DFT results

- Bi<sub>3</sub>B<sub>7</sub>O<sub>12</sub> (space group P-1): DFT-r2SCAN energy separation between the two highest valence bands 0.57 eV